Relaxed structures from a DFT study of In on W's site at the 1/2⟨111⟩ 71° mixed dislocation in W (Im-3m)

They can include metastable forms and reference structures, such as a clean host or a free molecule. Learned potentials proposed many of the starting structures, and made any amorphous part.

The defect in the dipole's cell (InW608), relaxed in PBEsol with the first 411 atoms held:
609
Lattice="37.532 0 -0.4553 1.2473 31.2353 0.4388 0 0 8.1959" pbc="T T T"
W 36.922 8.81 -0.157
W 25.342 1.913 -0.13
W 33.29 2.059 -0.055
W 29.279 4.149 -0.1
W 21.42 4.219 -0.142
W 37.208 4.397 -0.07
W 25.363 6.362 -0.116
W 33.159 6.452 -0.11
W 17.566 6.561 -0.118
W 29.231 8.595 -0.12
W 21.526 8.669 -0.101
W 17.797 11.057 -0.054
W 37.399 0.061 0.01
W 13.908 8.953 -0.039
W 6.756 9.249 0.12
W 10.371 11.446 0.058
W 6.653 13.708 0.131
W 2.994 11.273 0.212
W 22.564 31.059 0.244
W 3.523 6.744 0.343
W 30.574 30.956 0.372
W 3.838 2.419 0.469
W 34.691 28.949 0.456
W 7.911 0.322 0.568
W 7.907 4.784 0.565
W 15.943 0.062 0.672
W 20.04 2.066 0.737
W 11.978 2.424 0.666
W 35.546 11.012 0.735
W 27.98 1.911 0.811
W 24.043 4.155 0.781
W 31.907 4.207 0.823
W 16.131 4.413 0.751
W 27.957 6.356 0.797
W 20.171 6.474 0.792
W 35.771 6.537 0.798
W 12.288 6.76 0.789
W 24.091 8.611 0.802
W 31.803 8.641 0.783
W 16.423 8.842 0.838
W 20.313 10.959 0.836
W 35.968 2.169 0.872
W 12.826 11.303 0.92
W 16.62 13.393 0.892
W 16.709 17.959 0.935
W 9.076 9.259 1.008
W 9.16 13.718 0.997
W 12.926 15.843 0.955
W 9.161 18.182 1.005
W 5.337 20.39 1.029
W 12.977 20.359 0.983
W 1.452 22.523 1.033
W 16.852 22.491 0.982
W 9.16 22.655 1.008
W 13.052 24.835 1.013
W 5.264 24.85 1.003
W 1.271 26.945 0.972
W 17.036 26.93 1.043
W 9.16 27.111 1.008
W 5.193 29.272 0.968
W 13.122 29.267 1.047
W 5.451 11.428 1.072
W 1.678 13.475 1.123
W 5.385 15.907 1.051
W 1.591 18.018 1.079
W 21.138 28.942 1.104
W 1.912 8.925 1.174
W 25.244 30.956 1.188
W 2.36 4.516 1.311
W 6.277 6.861 1.318
W 33.258 31.059 1.315
W 2.561 0.18 1.399
W 6.558 2.53 1.437
W 37.383 29.07 1.386
W 10.575 0.283 1.526
W 14.682 2.297 1.61
W 10.719 4.663 1.593
W 22.698 1.971 1.667
W 30.627 1.967 1.747
W 26.66 4.128 1.707
W 18.784 4.309 1.671
W 34.549 4.293 1.742
W 22.768 6.404 1.702
W 30.556 6.389 1.712
W 14.949 6.658 1.708
W 26.66 8.584 1.707
W 18.968 8.748 1.732
W 34.368 8.715 1.682
W 11.452 9.096 1.848
W 15.3 11.17 1.795
W 15.421 15.735 1.838
W 7.911 11.514 1.931
W 11.654 13.638 1.864
W 7.902 15.95 1.929
W 11.69 18.141 1.892
W 15.507 20.279 1.878
W 7.886 20.421 1.924
W 4.017 22.598 1.932
W 11.729 22.629 1.912
W 15.649 24.765 1.923
W 7.863 24.883 1.917
W 3.912 27.032 1.891
W 11.777 27.084 1.933
W 7.839 29.327 1.903
W 4.376 9.074 2.019
W 4.16 13.613 1.998
W 4.102 18.114 1.963
W 15.78 29.173 1.978
W 19.877 31.177 2.043
W 0.517 11.131 2.072
W 27.909 30.916 2.146
W 0.861 6.637 2.158
W 35.952 31.177 2.249
W 5.245 0.282 2.342
W 1.129 2.289 2.257
W 5.096 4.655 2.27
W 9.261 2.533 2.429
W 13.256 0.18 2.469
W 17.369 2.176 2.541
W 9.531 6.867 2.54
W 25.342 1.913 2.602
W 29.279 4.149 2.632
W 21.42 4.219 2.59
W 13.451 4.529 2.555
W 25.363 6.362 2.616
W 33.159 6.452 2.622
W 17.566 6.561 2.614
W 29.231 8.595 2.612
W 21.526 8.669 2.631
W 36.922 8.81 2.575
W 37.399 0.061 2.742
W 33.29 2.059 2.677
W 37.208 4.397 2.662
W 13.908 8.953 2.693
W 17.797 11.057 2.678
W 14.137 13.515 2.74
W 10.371 11.446 2.79
W 10.42 15.925 2.807
W 14.206 18.062 2.78
W 6.628 18.173 2.849
W 10.435 20.409 2.82
W 6.588 22.644 2.835
W 14.294 22.57 2.815
W 2.66 24.786 2.824
W 10.456 24.877 2.831
W 6.541 27.09 2.815
W 2.529 29.18 2.769
W 10.478 29.326 2.844
W 6.756 9.249 2.852
W 2.994 11.273 2.944
W 6.653 13.708 2.863
W 2.88 15.809 2.904
W 2.798 20.323 2.869
W 14.401 27.02 2.856
W 18.451 29.062 2.905
W 22.564 31.059 2.976
W 3.523 6.744 3.075
W 30.574 30.956 3.104
W 3.838 2.419 3.201
W 34.69 28.949 3.188
W 7.911 0.322 3.3
W 7.907 4.784 3.297
W 15.943 0.062 3.404
W 11.978 2.424 3.398
W 27.98 1.911 3.543
W 20.04 2.066 3.469
W 24.043 4.155 3.513
W 16.131 4.413 3.483
W 27.957 6.356 3.529
W 20.171 6.474 3.524
W 35.771 6.537 3.53
W 12.288 6.76 3.521
W 24.091 8.611 3.534
W 31.803 8.641 3.515
W 35.546 11.012 3.467
W 35.968 2.169 3.604
W 31.907 4.207 3.555
W 16.423 8.842 3.57
W 20.313 10.959 3.568
W 16.62 13.393 3.624
W 9.076 9.259 3.741
W 12.826 11.303 3.652
W 9.16 13.718 3.729
W 12.926 15.843 3.687
W 16.709 17.959 3.667
W 9.161 18.182 3.737
W 12.977 20.359 3.715
W 16.852 22.491 3.714
W 9.16 22.655 3.74
W 13.052 24.835 3.745
W 5.264 24.85 3.735
W 1.271 26.945 3.704
W 9.16 27.111 3.74
W 5.193 29.272 3.7
W 5.451 11.428 3.804
W 5.385 15.907 3.783
W 1.591 18.018 3.811
W 5.337 20.39 3.761
W 1.452 22.523 3.765
W 17.036 26.93 3.775
W 21.138 28.942 3.835
W 13.122 29.267 3.779
W 1.912 8.925 3.906
W 1.678 13.475 3.855
W 25.244 30.956 3.92
W 2.36 4.516 4.043
W 6.277 6.861 4.05
W 33.258 31.059 4.047
W 2.561 0.18 4.131
W 37.383 29.07 4.118
W 6.558 2.53 4.169
W 10.576 0.283 4.258
W 14.682 2.297 4.342
W 10.719 4.663 4.325
W 22.698 1.971 4.399
W 26.66 4.128 4.439
W 18.784 4.309 4.403
W 22.768 6.404 4.434
W 30.556 6.389 4.444
W 14.949 6.658 4.44
W 26.66 8.584 4.439
W 34.368 8.715 4.414
W 30.627 1.967 4.479
W 34.549 4.293 4.474
W 18.968 8.748 4.464
W 15.3 11.17 4.526
W 11.452 9.096 4.58
W 11.655 13.638 4.596
W 15.421 15.735 4.57
W 11.69 18.141 4.624
W 15.507 20.279 4.61
W 11.729 22.629 4.644
W 7.863 24.883 4.649
W 3.912 27.032 4.623
W 7.839 29.327 4.635
W 7.911 11.514 4.663
W 4.16 13.613 4.73
W 7.902 15.95 4.661
W 4.102 18.114 4.695
W 7.886 20.421 4.656
W 4.017 22.598 4.664
W 15.649 24.765 4.655
W 11.777 27.084 4.665
W 15.78 29.173 4.71
W 4.376 9.074 4.751
W 0.517 11.131 4.804
W 19.877 31.177 4.775
W 0.861 6.637 4.89
W 27.908 30.916 4.878
W 1.129 2.289 4.989
W 5.096 4.655 5.002
W 35.952 31.177 4.981
W 5.245 0.282 5.074
W 13.256 0.18 5.201
W 9.261 2.533 5.161
W 25.342 1.913 5.334
W 17.369 2.176 5.273
W 21.42 4.219 5.322
W 13.451 4.529 5.287
W 25.363 6.362 5.348
W 17.566 6.561 5.346
W 9.53 6.866 5.272
W 29.231 8.595 5.344
W 36.922 8.81 5.307
W 33.29 2.059 5.409
W 29.279 4.149 5.364
W 37.207 4.397 5.394
W 33.159 6.452 5.354
W 21.526 8.669 5.363
W 13.908 8.953 5.425
W 17.797 11.057 5.41
W 37.399 0.061 5.474
W 10.371 11.446 5.522
W 14.137 13.515 5.472
W 10.42 15.925 5.539
W 14.206 18.062 5.511
W 14.294 22.57 5.547
W 6.541 27.09 5.547
W 2.529 29.18 5.501
W 6.756 9.249 5.584
W 6.653 13.708 5.595
W 2.88 15.809 5.636
W 6.628 18.173 5.581
W 2.798 20.323 5.601
W 10.435 20.409 5.552
W 6.588 22.644 5.567
W 2.66 24.786 5.556
W 10.456 24.877 5.563
W 14.401 27.02 5.588
W 18.451 29.062 5.637
W 10.478 29.326 5.576
W 2.994 11.273 5.676
W 22.564 31.059 5.708
W 3.523 6.744 5.807
W 30.574 30.956 5.836
W 3.838 2.419 5.933
W 34.69 28.949 5.92
W 7.911 0.322 6.032
W 7.907 4.784 6.029
W 15.943 0.062 6.136
W 11.978 2.424 6.13
W 20.04 2.066 6.201
W 24.043 4.155 6.245
W 16.131 4.413 6.215
W 31.803 8.641 6.246
W 35.546 11.012 6.199
W 27.98 1.911 6.275
W 35.968 2.169 6.336
W 31.907 4.207 6.287
W 27.957 6.356 6.261
W 20.171 6.474 6.256
W 35.771 6.537 6.262
W 12.288 6.76 6.253
W 24.091 8.611 6.266
W 16.423 8.842 6.302
W 20.313 10.959 6.3
W 12.826 11.303 6.384
W 16.62 13.393 6.356
W 12.926 15.843 6.419
W 16.709 17.959 6.399
W 12.977 20.359 6.447
W 16.852 22.491 6.446
W 1.271 26.945 6.436
W 5.193 29.272 6.432
W 9.076 9.26 6.472
W 5.451 11.428 6.536
W 9.16 13.718 6.46
W 5.385 15.907 6.515
W 1.591 18.018 6.543
W 9.161 18.182 6.469
W 5.337 20.39 6.493
W 1.452 22.523 6.497
W 9.16 22.655 6.472
W 13.052 24.835 6.477
W 5.264 24.85 6.467
W 17.036 26.93 6.507
W 9.16 27.111 6.472
W 13.122 29.267 6.511
W 1.912 8.925 6.638
W 1.678 13.475 6.587
W 21.138 28.942 6.567
W 25.244 30.956 6.652
W 2.36 4.516 6.775
W 6.277 6.861 6.782
W 33.258 31.059 6.779
W 2.561 0.18 6.863
W 6.558 2.53 6.901
W 37.383 29.07 6.85
W 10.575 0.283 6.99
W 22.698 1.971 7.132
W 14.682 2.297 7.074
W 18.784 4.309 7.135
W 10.719 4.663 7.057
W 34.368 8.715 7.146
W 30.627 1.967 7.211
W 26.66 4.128 7.171
W 34.549 4.293 7.206
W 22.768 6.404 7.166
W 30.556 6.389 7.176
W 14.949 6.658 7.172
W 26.66 8.584 7.171
W 18.968 8.748 7.196
W 11.452 9.096 7.312
W 15.3 11.17 7.259
W 11.654 13.638 7.328
W 15.421 15.735 7.302
W 15.507 20.279 7.342
W 7.911 11.514 7.395
W 7.902 15.95 7.393
W 4.102 18.114 7.427
W 11.69 18.141 7.356
W 7.886 20.421 7.388
W 4.017 22.598 7.396
W 11.729 22.629 7.376
W 15.649 24.765 7.387
W 7.863 24.883 7.381
W 3.912 27.032 7.355
W 11.777 27.084 7.397
W 15.78 29.173 7.442
W 7.839 29.327 7.367
W 4.376 9.074 7.483
W 0.517 11.131 7.536
W 4.16 13.613 7.462
W 19.877 31.177 7.507
W 0.861 6.637 7.622
W 27.909 30.916 7.61
W 1.129 2.289 7.721
W 5.096 4.655 7.734
W 35.952 31.177 7.713
W 5.245 0.282 7.806
W 13.256 0.18 7.933
W 9.261 2.532 7.893
W 17.369 2.176 8.005
W 13.451 4.529 8.019
W 9.531 6.866 8.004
W 14.137 13.515 8.204
W 14.206 18.062 8.244
W 2.529 29.18 8.234
W 10.42 15.925 8.271
W 6.628 18.173 8.313
W 2.798 20.323 8.333
W 10.435 20.409 8.284
W 6.588 22.644 8.299
W 14.294 22.57 8.279
W 2.66 24.786 8.288
W 10.456 24.877 8.295
W 14.401 27.02 8.32
W 6.541 27.09 8.279
W 10.478 29.326 8.308
W 2.88 15.809 8.368
W 18.451 29.062 8.369
W 33.023 10.914 -0.154
W 36.726 13.341 -0.214
W 25.385 10.829 -0.106
W 29.192 13.063 -0.135
W 21.613 13.176 -0.065
W 26.28 24.375 0.165
W 22.367 26.711 0.158
W 26.559 28.707 0.285
W 30.727 26.588 0.446
W 35.305 20.107 0.646
W 34.961 24.603 0.557
W 31.719 13.123 0.749
W 35.434 15.553 0.69
W 31.67 17.621 0.719
W 31.451 22.166 0.698
W 27.934 10.817 0.79
W 24.129 13.097 0.823
W 27.919 15.275 0.785
W 24.157 17.596 0.847
In 27.91 19.722 0.783
W 20.398 15.503 0.875
W 20.519 20.069 0.916
W 24.363 22.144 0.862
W 20.869 24.582 1.004
W 25.098 26.581 1.119
W 29.262 28.709 1.278
W 29.549 24.381 1.403
W 33.462 26.724 1.404
W 37.809 20.227 1.523
W 33.911 22.313 1.543
W 37.582 24.702 1.461
W 34.23 13.22 1.635
W 37.921 15.684 1.57
W 34.145 17.762 1.593
W 30.483 10.847 1.685
W 22.842 10.878 1.73
W 26.658 13.054 1.709
W 30.439 15.323 1.668
W 26.637 17.471 1.737
W 30.436 19.812 1.669
W 26.73 22.039 1.722
W 19.111 13.279 1.779
W 22.893 15.394 1.758
W 19.2 17.845 1.82
W 22.989 19.937 1.797
W 19.397 22.397 1.874
W 23.528 24.48 1.921
W 19.688 26.826 1.962
W 23.841 28.816 2.047
W 27.914 26.457 2.149
W 31.983 28.822 2.245
W 36.146 26.842 2.33
W 36.434 22.43 2.417
W 32.298 24.497 2.373
W 36.726 13.341 2.518
W 32.941 15.428 2.542
W 36.631 17.896 2.473
W 32.843 19.967 2.51
W 25.384 10.827 2.626
W 33.022 10.916 2.577
W 29.193 13.063 2.597
W 25.396 15.303 2.642
W 29.163 17.545 2.573
W 25.467 19.795 2.637
W 29.068 21.966 2.586
W 21.612 13.175 2.666
W 17.91 15.619 2.722
W 21.683 17.724 2.705
W 18.023 20.183 2.767
W 21.911 22.286 2.751
W 18.253 24.679 2.831
W 26.27 24.395 2.911
W 22.367 26.712 2.89
W 26.559 28.708 3.017
W 30.726 26.587 3.177
W 34.96 24.603 3.29
W 35.433 15.554 3.422
W 35.314 20.108 3.38
W 31.447 22.175 3.435
W 27.934 10.818 3.522
W 31.719 13.122 3.483
W 27.921 15.279 3.521
W 31.666 17.619 3.455
W 24.128 13.093 3.556
W 20.399 15.503 3.607
W 24.161 17.6 3.583
W 27.912 19.723 3.562
W 20.517 20.07 3.648
W 24.365 22.146 3.597
W 20.87 24.581 3.736
W 25.095 26.586 3.856
W 29.261 28.709 4.009
W 29.549 24.373 4.124
W 33.462 26.724 4.135
W 37.582 24.702 4.193
W 37.921 15.684 4.302
W 34.145 17.765 4.323
W 37.806 20.226 4.257
W 33.91 22.313 4.274
W 30.483 10.846 4.416
W 26.657 13.054 4.44
W 34.231 13.22 4.366
W 30.434 15.334 4.391
W 30.381 19.813 4.379
W 26.746 21.994 4.436
W 22.843 10.88 4.462
W 19.111 13.279 4.51
W 22.894 15.392 4.488
W 26.656 17.51 4.451
W 22.999 19.936 4.519
W 19.198 17.844 4.551
W 19.395 22.398 4.605
W 23.531 24.484 4.652
W 19.688 26.827 4.694
W 23.84 28.816 4.78
W 27.912 26.454 4.881
W 31.983 28.822 4.978
W 32.298 24.499 5.107
W 36.145 26.842 5.062
W 36.629 17.895 5.207
W 32.823 19.966 5.241
W 36.433 22.43 5.151
W 33.022 10.915 5.31
W 29.194 13.063 5.33
W 36.726 13.341 5.251
W 32.94 15.427 5.276
W 29.171 17.519 5.312
W 29.065 22.004 5.327
W 25.385 10.827 5.358
W 21.612 13.176 5.399
W 25.402 15.317 5.374
W 21.681 17.726 5.437
W 25.439 19.796 5.382
W 17.91 15.619 5.455
W 18.023 20.182 5.499
W 21.911 22.285 5.483
W 26.282 24.367 5.641
W 18.254 24.678 5.563
W 22.366 26.712 5.623
W 26.56 28.707 5.749
W 30.73 26.594 5.905
W 34.96 24.603 6.021
W 35.307 20.108 6.109
W 31.72 13.119 6.212
W 27.916 15.279 6.245
W 35.433 15.553 6.153
W 31.665 17.625 6.179
W 27.908 19.722 6.199
W 31.449 22.168 6.159
W 27.934 10.818 6.254
W 24.129 13.096 6.286
W 20.399 15.504 6.339
W 24.161 17.593 6.306
W 24.368 22.155 6.322
W 20.511 20.07 6.378
W 20.87 24.582 6.468
W 25.099 26.58 6.584
W 29.262 28.71 6.742
W 29.562 24.401 6.854
W 37.582 24.702 6.925
W 33.462 26.725 6.868
W 37.921 15.684 7.034
W 37.807 20.226 6.989
W 33.91 22.314 7.006
W 30.484 10.846 7.149
W 34.231 13.219 7.099
W 30.441 15.319 7.124
W 34.143 17.763 7.056
W 30.352 19.812 7.124
W 22.843 10.88 7.194
W 26.658 13.054 7.173
W 19.111 13.279 7.243
W 22.893 15.394 7.221
W 26.665 17.535 7.19
W 22.978 19.938 7.249
W 26.743 21.956 7.176
W 19.197 17.845 7.285
W 19.395 22.398 7.338
W 23.531 24.481 7.387
W 19.688 26.827 7.426
W 23.84 28.817 7.512
W 27.911 26.456 7.613
W 31.983 28.821 7.711
W 32.302 24.496 7.838
W 36.145 26.842 7.794
W 36.628 17.896 7.937
W 36.432 22.429 7.881
W 32.941 15.428 8.006
W 29.191 17.479 8.026
W 32.832 19.966 7.963
W 29.08 22.049 8.04
W 25.397 15.306 8.098
W 25.384 19.793 8.092
W 17.91 15.619 8.186
W 21.681 17.723 8.167
W 18.021 20.183 8.233
W 21.909 22.286 8.213
W 18.254 24.678 8.295
